{"compound": "Pd₃Zn₂O₈(100) surface", "space_group": "C2/m", "system": "9.4 Å film", "method": "r2SCAN+rVV10", "conduction band minimum below the vacuum level [eV]": 5.50}
{"compound": "orthorhombic calcium titanium trioxide", "space_group": "Pnma", "system": "barium at the calcium position, 1 in 8", "method": "DFT (PBEsol)", "calculated width of the largest electronic gap close to E_F [eV]": 2.338, "calculated occupied-unoccupied gap [eV]": 2.338, "experiment": "undoped CaTiO3 (Pnma): band gap 3.5 eV (powder)"}
{"compound": "Pt4Au", "space_group": "C2/m", "method": "EAM (force field)", "bulk modulus B [GPa]": 231}
{"compound": "Cd₂Ge₂P₃As", "space_group": "C2", "system": "silicon at the arsenic position, 1 in 4", "method": "mBJ", "total magnetization of the cell [μB]": 1, "maximum local spin moment [μB]": 0.199}
{"compound": "Sc₃Pd₁₂Sb", "space_group": "P4/mmm", "system": "neutral vacant scandium site (site 2 of 2), 32-atom cell, from the pure elements", "method": "r2SCAN+D3(BJ)-ATM+SOC", "remark": "doubtful: it includes the strain energy of another functional's geometry", "E_f [eV]": 5.23}
{"compound": "Ir2Ni", "space_group": "Pnma", "method": "HISS", "calculated electronic band gap [eV]": 0.00}
{"compound": "Ca2Pd4Ga3Si", "space_group": "P-4m2", "method": "DFT (PBEsol)", "DOS within ~0.4 eV of E_F [states/eV per atom]": 0.448}
{"compound": "Cd₂Hg₂ZnS₅(100) surface", "space_group": "I4̄m2", "system": "8.1 Å film", "method": "DFT-LDA", "IP [eV]": 5.82}
{"compound": "Zr₃RuZn₂(101̄0) surface", "space_group": "P3̄m1", "system": "4.0 Å film", "method": "MACE-MPA-0 (machine-learned potential)", "E_surf [J/m²]": 1.64}
{"compound": "Ni₃CuAl₂(110) surface", "space_group": "P4/mmm", "system": "8.2 Å film", "method": "HISS", "calculated electronic band gap [eV]": 0.00}
{"compound": "Cd4ZnSeTe4", "space_group": "R3m", "system": "(11-20) surface, 4.5 Å film", "method": "HSE06 hybrid DFT", "conduction band minimum below the vacuum level [eV]": 3.19}
{"compound": "Nb₂B₃", "space_group": "C2/c", "method": "DFT (PBEsol)", "DOS within ~0.4 eV of E_F [states/eV per atom]": 0.282}